According to r²SCAN, the carbon-gallium pair (C<sub>O</sub>–Ga<sub>Si</sub>) in α-quartz silicon dioxide in P3<sub>2</sub>21, #154 (in its lowest form at each charge) (remark: the supercell may bias an open shell's anisotropy; not checked against measurements) has a slope of the formation energy with tensile biaxial strain in the (001) plane (charge 0) of 94 meV/%, a slope of the formation energy with tensile strain under uniaxial stress along [100] (charge 0, minimum over orientations) of -38 meV/% and a slope of the formation energy with tensile strain under uniaxial stress along [100] (charge 0, maximum over orientations) of 119 meV/%.